Simulation summary

Compound; Space group; Theory; Calculated min. direct gap [eV]; Calculated Eg (with SOC) [eV]; observed
arsenic(V) sulfide; Fdd2, #43; hybrid DFT (HSE06); 3.10; 2.99; As2S5 (amorphous): optical gap 2.2 eV (optical absorption edge)